Calculated properties

dried amorphous SiO2, with strained, exposed Si and 1.4 free OH per nm², reaction SiCl4 → SiCl3* + Cl* (opening one of the surface's Si-O bonds), 1.45 nm² cell | r2SCAN+rVV10 (remark: one patch of a glass that a learned potential made; the slab has a lower form) | bond distance of the new Si-O bond in the final state 1.62 Å | bond distance of the new Cl-Si bond in the final state 2.04 Å